formula & symmetry & system & method & result \\
\hline
Mg3Zn4S2Se5 & R3m & - & DFT-PBE & lattice constant a 4.067 Å; lattice constant c 70.09 Å; density 3.936 g/cm³; mean distance to the nearest neighbour 2.468 Å \\
Ga$_3$InAl$_2$As$_6$ & P31m, No. 157 & -0.8% biaxial strain in the (0001) plane & DFT-PBEsol & lattice constant a 6.942 Å; lattice constant c 6.685 Å; density 4.925 g/cm³; mean distance to the nearest neighbour 2.453 Å; shortest distance from As to its first shell of neighbours 2.421 Å; longest distance from As to its first shell of neighbours 2.623 Å \\